DFT (r2SCAN) predicts that W₂Cd (Cmme, orthorhombic) has an atomic volume of 17.2 Å3/atom.

DFT (r2SCAN) gives LaMnSb2 (P4/nmm) (remark: the magnetic order is undecided) a maximum local magnetic moment of 4.17 μ_B, a J_s of 0.00 T, a magnitude of the spin polarization at the Fermi level of 0.00 % and an energy change from FM to the most stable non-FM ordering of -1 meV per magnetic atom.

hybrid DFT (HSE06) gives CsAgHfS₃ (Cmcm, orthorhombic) an atomic volume of 25.6 Å3/atom.

DFT (r2SCAN) predicts that the (131) surface of La4Ni3O10 (Cmce) has a work function Φ of 4.66 eV.

r²SCAN+rVV10, against HSE06's band edges predicts that S on Cl's site in K2PbSnBr2Cl4 (P21/c) has an energy separation between the deepest defect level and the nearest band edge of 0.42 eV and a dopant acceptor ionization energy E_A − E_V of 0.42 eV.

DFT (r2SCAN) gives Li₃Ni₆Cu₃Si₄ (F-43m, cubic) a formation enthalpy of -0.37 eV per atom.

r²SCAN+rVV10 predicts that CsSc₂Sb₂ (I4/mmm, tetragonal) (face: (0 0 1)) has an average surface energy γ_avg of the Wulff particle of 0.49 J/m^2, a flatness of the Wulff polyhedron of 2.39, an elongation of the Wulff polyhedron of 1, a sphericity of the Wulff shape of 0.81, a formation energy of a 5 nm nanoparticle of -0.710 eV per atom and an area fraction of {001} facets in the Wulff shape of 32 %.

DFT (r2SCAN) predicts that CaYNi₄ (R-3m, rhombohedral) has a formation enthalpy of -0.25 eV per atom.